| crystal | case | theory | remark | lowest removal energy found among the sites, with any ligands supplied by the surface [eV] |
|---|---|---|---|---|
| rearranged form of fluorinated α-Al2O3(1-102), with terminal F and bridging F, after replacing 2.5 O per nm² by 2 F each | removal of one surface atom as AlF3(g), 1.22 nm² cell | HSE06//r2SCAN+rVV10 | not checked against measurements; a rebuilt layer, which a real surface needn't reach; an upper bound | 3.03 |